First-principles data

When a Si dangling-bond defect with O_3 back-bonding near the interface of nitrided SiO2 on Si0.75Ge0.25(110) under strain to Si (6.1 Å into the amorphous SiO2 from interface 1, total charge +1, reaction: Si-H + H on an anion → bare Si + H2) is calculated with r2SCAN (remark: one path at one site in one model; the same calculation in HSE06 missed its lab check), the forward activation energy is 0.47 eV, the reverse energy barrier is 0.15 eV and the energy of reaction (final minus initial state) is 0.31 eV.
We ran r2SCAN on a C dangling bond (backed by three Si, a C adatom over a second-layer C) near the interface of SiO2 on the polar faces of 4H-SiC (model 2) (0.5 Å into the amorphous SiO2 from interface 1, the Si face, (0001), of 4H-SiC against SiO2, total charge 0, reaction: C• + H2 → C-H + H) (remark: one path at one site in one model; the released atom ends up bonded, not free; the same calculation in HSE06 missed its lab check) and found that its forward activation energy is 0.24 eV, its reverse energy barrier is 2.90 eV and its energy of reaction (final minus initial state) is -2.66 eV.
We ran HSE06 on a regular As-As bond near the interface of Al2O3 on As-terminated In0.5Ga0.5As(001) (1.2 Å into the In0.5Ga0.5As from interface 1, the upper As-terminated (001) face of In0.5Ga0.5As against Al2O3, total charge 0, reaction: among the atoms of As-As + HCl, a step that breaks As-As and As-H and forms As-As and As-H) (remark: one path at one site in one model; a more direct path may be much lower; not checked against measurements) and found that its forward activation energy is 1.68 eV and its reverse energy barrier is 2.45 eV.
When a Si dangling bond (backed by three Si, a centre of the Pb family) near the interface of SiO2 on Si(001) (0.9 Å into the Si from interface 1, total charge 0, reaction: Si-F + H2O → Si-OH + HF) is calculated with r2SCAN+rVV10 (remark: one path at one site in one model; the reactants have a lower arrangement; not checked against measurements), the forward activation energy is 0.89 eV.